DFT results

## amorphous WO3 with 4.1 OH per nm² (a model of tungsten's native oxide), butanethiol adsorbed, 1.46 nm² cell
r2SCAN+rVV10 results
remark: one patch of a glass that a learned potential made
d_min(S_molecule–H_surface): 2.04 angstrom
sum of the Bader net atomic charges over the adsorbed molecule: 0.12 e

## β-Si3N4(0001) with 6.0 Si-H and 6.0 NH per nm², butanethiol adsorbed, 1.50 nm² cell
r2SCAN+rVV10 results
d_min(S_molecule–H_surface): 2.64 angstrom
sum of the Bader net atomic charges over the adsorbed molecule: 0.01 e

## H/O/TiN(111) with a full O layer on the next-layer N sites and an H:O ratio of 1:3, H sitting on O, butanethiol adsorbed, in-plane cell area 0.93 nm²
r2SCAN+rVV10 results
d_min(S_molecule–H_surface): 2.12 angstrom
sum of the Bader net atomic charges over the adsorbed molecule: 0.08 e

## hydroxylated rutile SnO2(110), with 4.7 terminal OH and 4.7 bridging OH per nm², butanethiol adsorbed, in-plane cell area 1.29 nm²
r2SCAN+rVV10 results
remark: sensitive to the slab's thickness
d_min(S_molecule–H_surface): 2.29 angstrom
sum of the Bader net atomic charges over the adsorbed molecule: 0.05 e

## methylated a-SiO2 (SiOCH model) with 2.8 Si-CH3 and 1.4 OH per nm², 1,2-ethanedithiol adsorbed, in-plane cell area 1.45 nm²
r2SCAN+rVV10 results
remark: one patch of a glass that a learned potential made; the slab may have a lower form
d_min(S_molecule–H_surface): 2.28 angstrom
sum of the Bader net atomic charges over the adsorbed molecule: 0.07 e